Simulation summary

[r²SCAN] Y4C (P-3m1): real part of the dielectric constant at a wavelength of 633 nm = 5.6, imaginary part of the relative permittivity at 633 nm = 15
[r²SCAN] Rh2SiSb (Pmc21): real part of the dielectric constant at a wavelength of 633 nm = 15, imaginary part of the relative permittivity at 633 nm = 18
[r2SCAN+rVV10] BaSr2LaSe4 (P2/m): real part of the dielectric constant at a wavelength of 633 nm = 3.1, imaginary part of the relative permittivity at 633 nm = 0.56
[r²SCAN] CaAu4ZnIn2 (R-3m): real part of the dielectric constant at a wavelength of 633 nm = -12, imaginary part of the relative permittivity at 633 nm = 24
[r²SCAN] Y2ZrAu6 (C2/m): real part of the dielectric constant at a wavelength of 633 nm = 0.39, imaginary part of the relative permittivity at 633 nm = 18
[r²SCAN] Nb2Se3 (P21/m): real part of the dielectric constant at a wavelength of 633 nm = 11, imaginary part of the relative permittivity at 633 nm = 10
[r²SCAN] ZrNbPt4 (C2/m): real part of the dielectric constant at a wavelength of 633 nm = 17, imaginary part of the relative permittivity at 633 nm = 16
[r2SCAN+rVV10] La4GePSe2 (P2/m): real part of the dielectric constant at a wavelength of 633 nm = 5.2, imaginary part of the relative permittivity at 633 nm = 5.8
[r²SCAN] Ca3Zn9Ge2 (Immm): real part of the dielectric constant at a wavelength of 633 nm = -11, imaginary part of the relative permittivity at 633 nm = 23
[r²SCAN] VW6Cr (Cmmm): real part of the dielectric constant at a wavelength of 633 nm = 0.71, imaginary part of the relative permittivity at 633 nm = 27
[r²SCAN] Mn2NbAl (Fm-3m): real part of the dielectric constant at a wavelength of 633 nm = 1.8, imaginary part of the relative permittivity at 633 nm = 17
[r²SCAN] Y2NiIrGa4 (Amm2): real part of the dielectric constant at a wavelength of 633 nm = 2.2, imaginary part of the relative permittivity at 633 nm = 21